* Ta2Nb3Fe [Cm]: PET-OMat-S (machine-learned potential) heat of formation 0.0 eV/atom
* Ca8PtIn2 [C2/m]: AM05 (remark: doubtful: it includes the strain energy of another functional's geometry) heat of formation -0.4 eV/atom
* PtPdV6Si4 [Pm]: PET-OMat-S (machine-learned potential) heat of formation -0.4 eV/atom
* TaWS3Te [Cm], free-standing 2D crystal, 1L: optB88-vdW heat of formation -0.8 eV/atom
* GeBiGaTe4 [C2/m]: PET-OMat-S (machine-learned potential) (remark: doubtful: it includes the strain energy of another functional's geometry) heat of formation -0.1 eV/atom
* TaNb2W2Si10 [Fmmm]: vdW-DF2 (remark: doubtful: it includes the strain energy of another functional's geometry) heat of formation 0.1 eV/atom
* Cd4ZnHgS3Te3 [Cm]: HSE heat of formation -0.5 eV/atom
* Co3PtNi2 [C2/m]: LDA (remark: doubtful: it includes the strain energy of another functional's geometry) heat of formation 0.0 eV/atom
* RhGa4Al [I4/mcm]: LDA heat of formation -0.4 eV/atom
* Co2Sn3 [P63/mmc]: optB88-vdW (remark: doubtful: it includes the strain energy of another functional's geometry) heat of formation 0.1 eV/atom
* MgHf2Pt4Zn [R-3m]: PET-OMat-S (machine-learned potential) heat of formation -0.9 eV/atom
* L12 TaIr3 [Pm-3m]: r²SCAN heat of formation -0.7 eV/atom
* Ca6SnSiNF [F-43m]: PET-MAD-S 1.6 (machine-learned potential) heat of formation -1.3 eV/atom
* NbRu5Al4 [P4/mmm]: r2SCAN+SOC (remark: doubtful: it includes the strain energy of another functional's geometry) heat of formation -0.7 eV/atom
* Sc2MgS4 [Fd-3m]: PET-OMat-S (machine-learned potential) heat of formation -1.8 eV/atom
* Y3NbO7 [C2221]: SCAN (remark: doubtful: it includes the strain energy of another functional's geometry) heat of formation -3.7 eV/atom